Calculated properties

Crystal & Symmetry & System & Method & Remark & Result \\
\hline
Al₂B₁₂CN₁₃ & P1 & long dopant–dopant distance & DFT-LDA & - & cell spin magnetic moment 2 Bohr magnetons; maximum spin magnetic moment on a single atom 0.486 Bohr magnetons \\
SnSi2CGe2 & P3m1 & B substituting for Si (next to 1 C), under -2% of biaxial strain in the (0001) plane (on the ordered crystal's own axes), 25% B & r²SCAN & doubtful & cell spin magnetic moment 0.347 Bohr magnetons; maximum spin magnetic moment on a single atom 0.062 Bohr magnetons \\
KCoO₂ & Cmme & substitutional Mn impurity at the Co site, site fraction 1/8 & DFT-LDA & doubtful & cell spin magnetic moment 0.306 Bohr magnetons; maximum spin magnetic moment on a single atom 2.230 Bohr magnetons \\
LaLuO₃ & P3m1 & substitutional Ca impurity at the Lu site, site fraction 1/6 & GGA-PBE & doubtful & cell spin magnetic moment 0.033 Bohr magnetons; maximum spin magnetic moment on a single atom 0.003 Bohr magnetons \\
Mg₃MnTe₄ & P4̄m2 & neutral Mn monovacancy, supercell of 32 atoms & DFT-LDA & - & cell spin magnetic moment 3 Bohr magnetons; maximum spin magnetic moment on a single atom 4.408 Bohr magnetons \\
SiC & I4̄m2 & substitutional B impurity at the C site, +1% biaxial strain in the (001) plane, 1/16 doping & GGA-PBE & doubtful & cell spin magnetic moment 0.212 Bohr magnetons; maximum spin magnetic moment on a single atom 0.032 Bohr magnetons \\
ordered In₀.₅Ga₀.₅S₀.₅Se₀.₅ & R3m & substitutional N impurity at the S site (next to 3 In), site fraction 1/8 & r2SCAN+D3(BJ) & doubtful & cell spin magnetic moment 0.994 Bohr magnetons \\
β-NaFeO2-type MgSiN₂ & - & substitutional Ag impurity at the Mg site, site fraction 1/8 & GGA-PBEsol & doubtful & cell spin magnetic moment 0.323 Bohr magnetons; maximum spin magnetic moment on a single atom 0.082 Bohr magnetons \\
WSe₂ & - & neutral W monovacancy in a sheet, supercell of 36 atoms & WC & doubtful: the moment doesn't fit the electron count, so bands are partly filled on this k-mesh & cell spin magnetic moment 1.5 Bohr magnetons; maximum spin magnetic moment on a single atom 0.146 Bohr magnetons \\
L-SbOF & - & neutral Sb monovacancy, supercell of 24 atoms & r2SCAN+rVV10 & - & cell spin magnetic moment 1 Bohr magnetons; maximum spin magnetic moment on a single atom 0.287 Bohr magnetons \\
Ge₃N₄ & P31c & neutral Ge monovacancy (site 1 of 2), supercell of 28 atoms & revPBE & doubtful: the moment doesn't fit the electron count, so bands are partly filled on this k-mesh & cell spin magnetic moment 3.638 Bohr magnetons; maximum spin magnetic moment on a single atom 0.874 Bohr magnetons \\
Sr₂CN₂Cl₂ & C2/m & substitutional S impurity at the N site, x_S = 25% & GGA-PBEsol & - & cell spin magnetic moment 1 Bohr magnetons; maximum spin magnetic moment on a single atom 0.187 Bohr magnetons \\